{"formula": "Zr at the Σ5 (310)[001] symmetric tilt grain boundary in fcc Cu", "case": "substituting for Cu 1.6 Å from the boundary plane, one solute atom per 0.81 nm²", "xc": "r2SCAN meta-GGA", "remark": "this method missed its lab check", "E_seg vs. substitutional solute in bulk Cu (E_seg < 0: segregation favored) [eV]": -0.85}